r2SCAN+rVV10 run on Si(110) surface with each topmost Si atom bonded to one F atom, etch step (*Si)SiF3 + H2O(g) → *SiH + SiF3(OH)(g) (H2O breaking the last Si-Si back bond; once the site has reacted with 2 F2), simulation box with 1.25 nm² in-plane area finished: Si-O distance at the transition state (a bond that the reaction forms) = 1.76 Å, Si-H distance at the transition state (a bond that the reaction forms) = 3.89 Å, scissile O–H bond length in the transition structure = 0.99 Å, TS bond distance of the Si–Si bond cleaved in the reaction = 3.04 Å